Computed values

We ran PBEsol on Mg6CdZnO8 (P2/m, monoclinic) and found that its low-frequency dielectric constant is 14.5.

When a neutral iron-site vacancy (V_Fe) (site 2 of 2) in PbFe2ZrO6 (R3, rhombohedral) (30-atom cell, from the pure elements) is calculated with PBE (remark: not the ground state; doubtful), the formation energy E_f is 1.75 eV.

When an ultrathin sheet of BiScInSbTe6 is calculated with r2SCAN (remark: doubtful: it includes the strain energy of another functional's geometry), the E_mix (reference: BiIn2SbTe6 and BiSc2SbTe6 sheets of the same type) is 5.039 meV atom⁻¹.

We ran MACE-MPA-0 (machine-learned potential) on ZrTiGe2O8 (Immm, orthorhombic) and found that its volume is 10.9 Å³/atom.

When AlGa2F9 (P-3m1) is calculated with PBEsol, the mass per unit volume is 3.621 g/cc, the nearest-neighbor distance averaged over all atoms is 1.841 Å, the cell length a is 5.262 Å, the length of lattice vector c is 6.453 Å, the average nearest-neighbor distance around Al (CN = 6) is 1.810 Å and the average nearest-neighbor distance around Ga (CN = 6) is 1.887 Å.

We ran PBEsol on the neutral oxygen self-interstitial (O_i) in Ag2BiO3 (Pc, monoclinic) (24-atom cell, from the pure elements) and found that its formation energy E_f is 0.80 eV.

When the (100) surface of Ge3Si (C2/m) (6.5 Å film, hydrogen-capped) is calculated with HSE06@PBE, the calculated band gap E_g is 1.76 eV.

We ran rSCAN on the (010) surface of SnSi3 (Fmm2) (14.5 Å film, hydrogen-capped) and found that its ionization potential is 4.55 eV.

We ran HSE06 on the (111) surface of diamond cubic Si (Fd-3m) (12.6 Å film, hydrogen-capped) and found that its calculated band gap E_g is 1.66 eV. Experimentally, bulk Si (crystalline, Fd-3m) has a band gap of 1.1 eV.

We ran PBE on HfZrTi2O8 (Pm, monoclinic) (remark: doubtful: it includes the strain energy of another functional's geometry) and found that its mixing energy relative to HfTiO4 and ZrTiO4 in the Pmc21 structure is 0.051 meV atom⁻¹.

When a (11-20)-oriented ordered Mg0.5Zn0.5O surface (P3m1, trigonal) (9.9 Å film) is calculated with r2SCAN, the surface energy is 1.34 J m-2.

We ran r2SCAN+rVV10+SOC on TaMo3S6Se2 (Imm2, orthorhombic) (remark: doubtful) and found that its N(E) within ~0.4 eV of E_F is 0.223 states/eV per atom.

When a (11-20)-oriented RuCo3Ni2 surface (P3m1, trigonal) (5.1 Å film) is calculated with PBEsol, the N(E) within ~0.2 eV of E_F is 1.461 states/eV per atom, the electron spin polarization in an energy window around E_F is -56.90 % and the largest atomic spin magnetic moment is 1.917 μB.

We ran PBEsol on Li2AgAuO2 (Fmmm) and found that its electron band mass is 0.74 m_e.

We ran PBE on a (100)-oriented YNbO4 surface (P21, monoclinic) (10.2 Å film) and found that its EA is 4.12 eV.

We ran SevenNet-l3i5 (machine-learned potential) on substitutional yttrium on the zirconium site (Y_Zr) in Sr2ZrTiO6 (I4/m, tetragonal) (1 in 4) and found that its substitution energy E_sub is 1.90 eV.